At the PBEsol level, dipotassium disilicate (K2Si2O5) (I4_1/a) (remark: doubtful) shows a hole effective mass (harmonic mean over directions) of 5.683 m₀.
According to GFN1-xTB (tight binding), W2Mo2S3Se5 (Pm) (+1.2% biaxial strain in the (001) plane) has a hole effective mass (harmonic mean over directions) of 0.998 m₀, a strain energy of 3.002 meV per atom and an average of the two in-plane principal stresses (tension taken as positive) of 2.148 GPa.